Computed values

When an In atom (bonded to 5 O; to 6 O without the defect; 2.73 Å from the defect) at interstitial H (charge +1; as a hydroxyl; nearest metals Ga at 2.5 Å, In at 2.6 Å, In at 2.7 Å, In at 2.9 Å and Ga at 2.9 Å) in amorphous InGaZnO4 is calculated with LAK on r2SCAN geometries (remark: such values missed their lab check, which had only other elements; a learned potential made the glass; includes a lasting rearrangement of the glass), the ¹¹⁵In C_Q is 111 MHz.